With HSE06 ΔSCF on r2SCAN+rVV10 geometries, we obtain for a surface Al atom (bonded to 5 O; 0.7 Å below the adsorbate-free surface's top heavy atom) beside reacted AlMe3 (split into CH3Al (on O) and 2 × CH3 (on Al)) on bare (0001) surface of α-Al2O3 (areal coverage of 0.73 per square nanometer) (remark: its lab check passed, but had no case like this; other products may be lower) an Al 2p3/2 core-level shift with respect to the substrate line of 0.03 eV.